Calculations on an unsupported 2-cation-layer Hf0.5Zr0.5O2 (111) slab cleaved from the centrosymmetric orthorhombic Pbcn phase (clean slab, Hf and Zr on alternating planes, indexed to a 4.9 × 5.7 × 5.2 Å bulk cell) with r2SCAN+rVV10 (remark: not checked against measurements; the film left that phase as it relaxed, and what it became depends on the search) yield an average Bader charge on the cations of cation plane 1, counting inwards from the surface (mean of the two sides) of 2.62 e.

With r2SCAN+rVV10, we obtain for a surface Al atom (bonded to 6 Ni and 4 Al, and to Cl of the adsorbate; level with the adsorbate-free surface's top heavy atom) beside reacted Si2Cl6 (split into Cl5Si2 (on Ni) and Cl (on Al and Ni)) on bare NiAl(110) (coverage 1.08 per nm²) (remark: other products may be lower) a shortest Al–Ni bond of 2.43 angstrom, a maximum Al–Ni bond length of 2.60 angstrom, a min. Al-Al bond distance of 2.83 angstrom, an Al-Al bond length (max) of 2.97 angstrom and an aluminum–chlorine bond distance to the adsorbate of 2.32 angstrom.

With r2SCAN, we obtain for an O atom (bonded to 1 In, 1 Ga and 1 Zn; 3.28 Å from the defect) at an O vacancy (charge +2; the missing O was bonded to 2 In and 1 Ga; nearest metals In at 2.6 Å, In at 2.6 Å, Zn at 2.8 Å, In at 2.9 Å and Ga at 3.1 Å) in a-InGaZnO4 (cooling rate 270 K/ps) (remark: not checked against measurements; a learned potential made the glass; without the cell's charged background, about 0.2 eV higher per unit of positive charge; with the core hole its sign may differ) an O 1s BE shift (initial state only) vs. mean O BE of the defect-free film of 0.25 eV and a defect-induced initial-state shift in the O 1s binding energy of the same atom of 0.43 eV.

With RPBE//rev-vdW-DF2, we obtain for the reaction Ru(tmm)(CO)3* + O* → Ru(tmm)(CO)2* + CO2* on Ru(0001) (tmm: trimethylenemethane) (remark: this method puts whole depositions too far uphill) a ΔE_rxn (species adsorbed separately) of 0.53 eV.

With RPBE//r2SCAN+rVV10, we obtain for the reaction GeH2(g) → GeH2* (addition to dangling bonds; the Ge atom bridges the two sites) at the two atoms of one dimer (bare Ge and bare Ge) on clean Si(001)-2×1 (2.36 nm² cell) (remark: not checked against measurements) a reaction energy relative to the separated reactants of -1.73 eV.

With RPBE, we obtain for cubic InP (indium phosphide) (F-43m) ([210] tensile deformation with full transverse and shear relaxation) (remark: not checked against measurements) an engineering strain at the peak of the tensile stress–strain curve of 27.5 %.

With PBEsol, we obtain for the silicon vacancy defect on the (011)-oriented surface of MnP-type IrSi terminated by Si atoms (unreconstructed, termination with the lowest surface energy) (remark: the same calculation in r2SCAN missed its lab check on pure metals' adatoms; the perfect crystal would probably distort at 0 K; the crystal distorts easily, so it may depend on the cell; may not be converged with the cell's size) an activation energy for diffusion perpendicular to [100] (formation + migration), stoichiometric crystal at 300 °C of 2.80 eV.

Calculations on an adsorbed titanium cluster of 4 atoms on clean TiN(100) (most stable 3D or vertical isomer) with r2SCAN+rVV10 yield a minimum intra-cluster Ti-Ti bond length of 2.55 angstrom, a shortest bond length to surface N of 1.97 angstrom, a net Bader charge of the cluster of 1.10 e, a m_s of the cluster (Hirshfeld, net) of 6.5 μB and a cluster–support adhesion energy, E_adh (gas-phase cluster fixed in the adsorbed geometry as reference, positive for binding) of 7.25 eV.